Computed values

Compound & Case & Theory & Zero-point energy correction [eV] \\
\hline
gaseous TiCpF2 & name: (cyclopentadienyl)difluorotitanium & ωB97X-D3(BJ) & 2.433 \\